First-principles data

With r2SCAN+rVV10, we obtain for the band of the twist of CH2 bonded to C and Si (mixed with the rock of CH3 bonded to C; the higher in wavenumber of 2 such; one mode per cell) at the reacting site after the step O-H* + O-Si(nPr)Cl2* → (O)2Si(nPr)Cl* + HCl (earlier: Si(nPr)Cl3 binds at O-H and loses Cl as HCl) on amorphous SiO2 with 4.1 OH/nm² (1.5 nm² surface cell) (remark: such values missed their lab check in r2SCAN+rVV10; one small patch, and a learned potential made the glass; the product may have lower forms) a wave number (harmonic) of 1239 cm⁻¹ and an ω_harm (D in place of H) of 1006 cm⁻¹.